DFT results

When the (010) surface of BaMg5Pt2 in Immm, #71 (12.2 Å thin film) is calculated with HISS, the calculated VBM–CBM gap is 0.0 eV.
We ran HISS on the (010) surface of Y5SiSe5 in C2/m, #12 (8.5 Å thin film) and found that its calculated VBM–CBM gap is 0.0 eV.